Calculated properties

r²SCAN+rVV10 predicts that a shorted capacitor of tetragonal (P4mm) PbTiO3 (001) on SrO-ended SrRuO3(001) and under Ir(001) (17 cation planes thick, ending in TiO2, cubic perovskite SrRuO3 and fcc Ir strained to fit the film, abrupt single-domain model, polarized away from the top interface, reached by spontaneous reversal from the opposite polarity, at the interface that the polarization points toward) (remark: not checked against measurements; the film reconstructed here) has a number of contacts per unit area between film Ti and electrode Sr atoms of 26.6 per nm², a minimum Ti(film)–Sr(electrode) interatomic distance d_min of 3.45 Å, a mean separation of film Ti and electrode Sr atoms in contact across the interface of 3.45 Å, a number of contacts per unit area between film Pb and electrode Sr atoms of 6.6 per nm², a minimum Pb(film)–Sr(electrode) interatomic distance d_min of 4.00 Å and a mean separation of film Pb and electrode Sr atoms in contact across the interface of 4.00 Å.